r2SCAN predicts that Mg<sub>2</sub>CoNi<sub>3</sub> (space group R-3m, No. 166) has a mass density of 6.03 g cm⁻³, an E<sub>hull</sub> (compound itself excluded from the hull) of 18 meV/atom, a crystal binding energy relative to isolated atoms of 3.80 eV/atom and a DOS at the Fermi level of 0.74 per eV per atom.
r2SCAN+rVV10 gives PbCr2O8 (space group P-3m1) a mass density of 4.83 g cm⁻³, an E<sub>hull</sub> (compound itself excluded from the hull) of 142 meV/atom and a crystal binding energy relative to isolated atoms of 4.50 eV/atom.
r2SCAN+rVV10 gives Al<sub>2</sub>Hf<sub>5</sub>S<sub>12</sub> (space group P-3m1, No. 164) a mass density of 5.23 g cm⁻³, an E<sub>hull</sub> (compound itself excluded from the hull) of 24 meV/atom and a crystal binding energy relative to isolated atoms of 5.73 eV/atom.
r2SCAN predicts that CoOsBe<sub>4</sub> (space group P321, No. 150) has a mass density of 7.95 g cm⁻³, an E<sub>hull</sub> (compound itself excluded from the hull) of 321 meV/atom, a crystal binding energy relative to isolated atoms of 4.63 eV/atom and a DOS at the Fermi level of 0.30 per eV per atom.
r2SCAN+U predicts that VTcF<sub>6</sub> (space group P312, No. 149) has a mass density of 3.71 g cm⁻³.
r2SCAN+U predicts that Fe<sub>3</sub>CrO<sub>6</sub> (space group R3, No. 146) has a mass density of 5.22 g cm⁻³ and an E<sub>hull</sub> (compound itself excluded from the hull) of 6 meV/atom.
r2SCAN+U predicts that Ni2 O6 Ru1 Sc1 (space group No. 146) has a mass density of 5.70 g cm⁻³ and an E<sub>hull</sub> (compound itself excluded from the hull) of -8 meV/atom.
r2SCAN gives CaMn<sub>2</sub>N<sub>2</sub> (space group P4<sub>2</sub>/nmc, No. 137) a mass density of 4.24 g cm⁻³, an E<sub>hull</sub> (compound itself excluded from the hull) of 39 meV/atom and a crystal binding energy relative to isolated atoms of 4.38 eV/atom.
r2SCAN predicts that TaVC<sub>2</sub> (space group R-3m, No. 166) has a mass density of 10.52 g cm⁻³.
r2SCAN gives Y2CdGe2 (space group P4/mbm) a mass density of 6.46 g cm⁻³, an E<sub>hull</sub> (compound itself excluded from the hull) of -37 meV/atom, a crystal binding energy relative to isolated atoms of 4.23 eV/atom and a DOS at the Fermi level of 0.28 per eV per atom.
r2SCAN+rVV10 predicts that MnTa<sub>3</sub>Se<sub>8</sub> (space group Imm2, No. 44) has a mass density of 7.86 g cm⁻³, an E<sub>hull</sub> (compound itself excluded from the hull) of 50 meV/atom, a crystal binding energy relative to isolated atoms of 5.00 eV/atom and a DOS at the Fermi level of 0.53 per eV per atom.
r2SCAN gives cubic YSn<sub>3</sub> a mass density of 7.14 g cm⁻³, a crystal binding energy relative to isolated atoms of 3.87 eV/atom and a DOS at the Fermi level of 0.602 per eV per atom.